DFT results

[MACE-MPA-0 (machine-learned potential)] ordered CoSbTe0.75S0.25 [P1, #1]: formation energy from the elements = -0.2 eV atom⁻¹
[HSE06+D3(BJ)] NbS8SnTi2 [C2, #5], two-dimensional structure, 1 layer thick (remark: doubtful: it includes the strain energy of another functional's geometry): formation energy from the elements = -1.0 eV atom⁻¹
[TM] VW2 [I4/mmm] (remark: doubtful: it includes the strain energy of another functional's geometry): formation energy from the elements = -0.1 eV atom⁻¹
[PET-MAD-S 1.6 (machine-learned potential)] SrRu2Ge2 [Fddd]: formation energy from the elements = -0.6 eV atom⁻¹
[PET-OMAD-S (machine-learned potential)] CaNa3S4Y [P-43m, #215]: formation energy from the elements = -1.4 eV atom⁻¹
[GGA-PBEsol] BaSr3Si8 [P-3m1]: formation energy from the elements = -0.4 eV atom⁻¹
[r²SCAN] CaN2Zr [Imma, #74]: formation energy from the elements = -1.6 eV atom⁻¹
[HSE] BaPtZn [P63/mmc, #194]: formation energy from the elements = -0.7 eV atom⁻¹
[PET-OMat-S+D3(BJ) (machine-learned potential)] W3Se3S2Te [Cm]: formation energy from the elements = -0.6 eV atom⁻¹
[r2SCAN+rVV10] SnSe (tin selenide) [P21/m, #11]: formation energy from the elements = -0.5 eV atom⁻¹; vs measured: SnSe (Pnma): formation enthalpy = -92 kJ/mol (298 K)
[SevenNet-0 (machine-learned potential)] Li2MgS2Se2Sn [Pc, #7]: formation energy from the elements = -1.0 eV atom⁻¹
[HSE] Ba3SrSe3Te [Immm]: formation energy from the elements = -2.2 eV atom⁻¹
[PET-OMat-S (machine-learned potential)] Al6CoIr5Ta4 [I-42m, #121]: formation energy from the elements = -0.5 eV atom⁻¹
[SOGGA11] BaZn2Al5 [Immm] (remark: doubtful: it includes the strain energy of another functional's geometry): formation energy from the elements = -0.2 eV atom⁻¹
[GGA-PBEsol] LuMgNi9Y [R3m, #160]: formation energy from the elements = -0.4 eV atom⁻¹
[HSE] Ba4SrCaO6 [C2/m] (remark: doubtful: two programs disagree under PBEsol): formation energy from the elements = -2.7 eV atom⁻¹
[DFT-LDA] CoFe12NiPt2 [I4/mmm, #139] (remark: doubtful: it includes the strain energy of another functional's geometry): formation energy from the elements = 0.1 eV atom⁻¹
[r²SCAN] Hf5Ru6Sn [Immm, #71]: formation energy from the elements = -0.8 eV atom⁻¹
[HSE] Sr2ZnGa2 [C2/m] (remark: doubtful: it includes the strain energy of another functional's geometry): formation energy from the elements = -0.4 eV atom⁻¹
[PET-OMat-S (machine-learned potential)] Hg3SSe3Te2Zn3 [Cm, #8]: formation energy from the elements = -0.4 eV atom⁻¹
[r²SCAN] GeHfNi [Pnma, #62]: formation energy from the elements = -0.8 eV atom⁻¹
[GGA-PBEsol] Br2I2In2Sn [C2/m, #12]: formation energy from the elements = -0.7 eV atom⁻¹
[HSE] K8Na3Tl13 [R-3m, #166] (remark: doubtful: it includes the strain energy of another functional's geometry): formation energy from the elements = -0.2 eV atom⁻¹
[GGA-PBEsol] GdLiO2 [Pnma, #62]: formation energy from the elements = -3.0 eV atom⁻¹
[PET-OMat-S (machine-learned potential)] AgSr8 [I4/mmm, #139]: formation energy from the elements = 0.0 eV atom⁻¹
[MACE-MPA-0+D3(BJ) (machine-learned potential)] MgPb2I6 [C2/m], sheet, 1 layer: formation energy from the elements = -1.0 eV atom⁻¹
[rSCAN] HfPb2Pt5 [I4/mmm, #139] (remark: doubtful: it includes the strain energy of another functional's geometry): formation energy from the elements = -0.3 eV atom⁻¹
[HSE] C7Mo3Nb2W2 [P3m1, #156]: formation energy from the elements = -0.2 eV atom⁻¹
[r²SCAN] Y2IrGa3 [P63/mmc]: formation energy from the elements = -0.8 eV atom⁻¹
[r²SCAN] CaNbO4 [P-1, #2]: formation energy from the elements = -2.9 eV atom⁻¹
[r²SCAN] stannite Cu2GeHgTe4: formation energy from the elements = -0.1 eV atom⁻¹
[vdW-DF3-opt2] Au4Bi4InSb2Sn [Pm, #6] (remark: doubtful: it includes the strain energy of another functional's geometry): formation energy from the elements = 0.0 eV atom⁻¹